Computed values

With r2SCAN meta-GGA, we obtain for BaSrTe2 [P4/mmm] (+2% uniaxial strain along [001]) an a of 4.869 Å, a c lattice constant of 7.039 Å, a mass per unit volume of 4.778 g cm⁻³, an avg. NN distance r<sub>NN</sub> of 3.443 Å, a min. Sr–1NN distance of 3.443 Å and a maximum first-shell Sr–neighbour separation r<sub>max</sub> of 3.519 Å.